Computed values

Co2Ni3Cu (space group P-3m1, no. 164), (0001)-oriented surface, 18.2 Å thick; DFT (PBEsol); computed band gap Eg: 0.00 eV
Bi3AsSe3O4 (space group Amm2, no. 38); GW (G₀W₀@HSE06); computed band gap Eg: 1.35 eV